At the HSE06 level, H interstitial in amorphous In-Hf-Zn-O (In:Hf:Zn = 3:1:2) (remark: a learned potential made the glass; not checked against measurements; the RPA puts such levels lower in energy; some of its traps are shallow in r2SCAN, and may ionise in a larger cell) shows a standard deviation over samples of the transition level (+1/-1, between each charge's most stable site) of 0.20 eV. At the HSE06 (relaxed in HSE06) level, interstitial H in non-crystalline SnO2 (remark: a learned potential made the glass; not checked against measurements; the RPA puts such levels lower in energy) shows a standard deviation over samples of the transition level (+1/-1, between each charge's most stable site, counting only the hydride at -1) of 0.08 eV.